{"compound": "Ruddlesden-Popper ZrBa2O4", "space_group": "I4/mmm", "method": "derived from the RPA on the volume (on PBEsol's orbitals)", "mass density ρ within the random phase approximation (RPA) [g/cc]": 6.04}